Calculated properties

According to vdW-DF-C09, MgRuGa in Pmmm has a K$_{0}$ of 106 GPa.

At the PBEsol level, Ca$_{3}$Pt$_{4}$Zn in I4/mmm shows a K$_{0}$ of 102 GPa.

At the PBEsol level, Cd5HgSTe5 in P3m1 shows a K$_{0}$ of 43 GPa.

At the PET-OMat-S (machine-learned potential) level, LiAu$_{2}$Si in Fm$\bar{3}$m shows a K$_{0}$ of 90 GPa.

According to LDA, WTa$_{2}$Pt in P4/mmm has a K$_{0}$ of 279 GPa.

At the PET-OMAD-S (machine-learned potential) level, Al$_{2}$CO in I$\bar{4}$2d shows a K$_{0}$ of 158 GPa.

According to PBEsol, TiTaW$_{2}$ in F$\bar{4}$3m has a K$_{0}$ of 237 GPa.

According to PET-MAD-S 1.6 (machine-learned potential), ordered In$_{0.5}$Al$_{0.5}$Bi in I$\bar{4}$2d has a K$_{0}$ of 41 GPa.

At the SevenNet-l3i5 (machine-learned potential) level, AgScPbO$_{4}$ in I$\bar{4}$ shows a K$_{0}$ of 42 GPa.

According to PBEsol, CsSrBiBr$_{6}$ in P312 has a K$_{0}$ of 9 GPa.

At the HSE06 level, YZn$_{2}$Ga$_{2}$ in I4/mmm shows a K$_{0}$ of 80 GPa.

At the MACE-MPA-0 (machine-learned potential) level, TiFe$_{2}$Cr in P4/mmm shows a K$_{0}$ of 144 GPa.

According to PET-OMAD-S+D3(BJ) (machine-learned potential), LiAgGa$_{2}$Se$_{4}$ in I$\bar{4}$2m has a K$_{0}$ of 52 GPa.

At the r2SCAN level, V$_{2}$WIn in P4/mmm shows a K$_{0}$ of 167 GPa.

At the PBEsol level, Ti$_{3}$Ir$_{2}$NiGa$_{2}$Al in Amm2 shows a K$_{0}$ of 188 GPa.

At the SevenNet-l3i5 (machine-learned potential) level, SrLa$_{2}$ZrO$_{6}$ in R3 shows a K$_{0}$ of 101 GPa.